Calculated properties

PBE+D3(BJ) gives cubic Rb₃Sb a volume of 41.9 Å³/atom.